DFT results

formula, space group, method, result
tetragonal YPdSi3, I4mm, r2SCAN, α²F-weighted log-average phonon energy from r2SCAN 14.1 meV; clean-limit London penetration depth (r2SCAN) 51 nm; clean-limit coherence length (r2SCAN) 77 nm; relative width of the superconducting gap distribution on the Fermi surface (r2SCAN functional) 60 %; λ⟨ω²⟩ (r2SCAN) 369 meV²
cubic LiPb3, Pm-3m, r2SCAN, α²F-weighted log-average phonon energy from r2SCAN 6.0 meV; clean-limit London penetration depth (r2SCAN) 39 nm; clean-limit coherence length (r2SCAN) 85 nm; relative width of the superconducting gap distribution on the Fermi surface (r2SCAN functional) 26 %; λ⟨ω²⟩ (r2SCAN) 86 meV²
trigonal TiNb2, P-3m1, r2SCAN, α²F-weighted log-average phonon energy from r2SCAN 14.7 meV; clean-limit London penetration depth (r2SCAN) 59 nm; clean-limit coherence length (r2SCAN) 9 nm; relative width of the superconducting gap distribution on the Fermi surface (r2SCAN functional) 16 %; λ⟨ω²⟩ (r2SCAN) 421 meV²
spinel CuRh2S4, Fd-3m, r2SCAN, α²F-weighted log-average phonon energy from r2SCAN 16.0 meV; λ_L (clean limit) 133 nm; clean-limit coherence length (r2SCAN) 48 nm; relative width of the superconducting gap distribution on the Fermi surface (r2SCAN functional) 28 %; λ⟨ω²⟩ (r2SCAN) 324 meV²
MgAl2B4, Immm, r2SCAN, α²F-weighted log-average phonon energy from r2SCAN 55.7 meV; λ⟨ω²⟩ (r2SCAN) 1112 meV²
half-Heusler ZrNiBi, -, r2SCAN, α²F-weighted log-average phonon energy from r2SCAN 11.7 meV; clean-limit London penetration depth (r2SCAN) 59 nm; clean-limit coherence length (r2SCAN) 155 nm; relative width of the superconducting gap distribution on the Fermi surface (r2SCAN functional) 32 %; λ⟨ω²⟩ 122 meV²
Zr2Cu, I4/mcm, r2SCAN, α²F-weighted log-average phonon energy from r2SCAN 10.2 meV; clean-limit London penetration depth (r2SCAN) 84 nm; clean-limit coherence length (r2SCAN) 9 nm; relative width of the superconducting gap distribution on the Fermi surface (r2SCAN functional) 32 %; λ⟨ω²⟩ (r2SCAN) 250 meV²
SrAl2Si2, I4/mmm, r2SCAN, α²F-weighted log-average phonon energy from r2SCAN 14.1 meV; λ⟨ω²⟩ (r2SCAN) 148 meV²
rhombohedral Nb2CuZn3, R-3m, r2SCAN, α²F-weighted log-average phonon energy from r2SCAN 17.7 meV; clean-limit London penetration depth (r2SCAN) 65 nm; clean-limit coherence length (r2SCAN) 2861 nm; λ⟨ω²⟩ (r2SCAN) 130 meV²
cubic Laves phase LaAl2, Fd-3m, r2SCAN, α²F-weighted log-average phonon energy from r2SCAN 15.5 meV; clean-limit London penetration depth (r2SCAN) 67 nm; clean-limit coherence length (r2SCAN) 120 nm; relative width of the superconducting gap distribution on the Fermi surface (r2SCAN functional) 21 %; λ⟨ω²⟩ (r2SCAN) 239 meV²
hexagonal RaAu2, P6/mmm, r2SCAN, α²F-weighted log-average phonon energy from r2SCAN 6.0 meV; λ⟨ω²⟩ (r2SCAN) 13 meV²
hexagonal BaSn3, P63/mmc, r2SCAN, α²F-weighted log-average phonon energy from r2SCAN 7.3 meV; clean-limit London penetration depth (r2SCAN) 50 nm; clean-limit coherence length (r2SCAN) 264 nm; relative width of the superconducting gap distribution on the Fermi surface (r2SCAN functional) 50 %; λ⟨ω²⟩ (r2SCAN) 60 meV²
1T-RhTe2, P-3m1, r2SCAN, α²F-weighted log-average phonon energy from r2SCAN 8.6 meV; clean-limit London penetration depth (r2SCAN) 54 nm; clean-limit coherence length (r2SCAN) 112 nm; relative width of the superconducting gap distribution on the Fermi surface (r2SCAN functional) 39 %; λ⟨ω²⟩ 133 meV²
CaPdH, P4/mmm, r2SCAN, α²F-weighted log-average phonon energy from r2SCAN 31.1 meV; clean-limit London penetration depth (r2SCAN) 41 nm; clean-limit coherence length (r2SCAN) 3414 nm; λ⟨ω²⟩ (r2SCAN) 1912 meV²
orthorhombic Ba2Sr2Sn3Si, Imm2, r2SCAN, α²F-weighted log-average phonon energy from r2SCAN 10.9 meV; λ⟨ω²⟩ (r2SCAN) 36 meV²
tetragonal Ba2Nb5O9, P4/mmm, r2SCAN, α²F-weighted log-average phonon energy from r2SCAN 33.3 meV; λ⟨ω²⟩ (r2SCAN) 363 meV²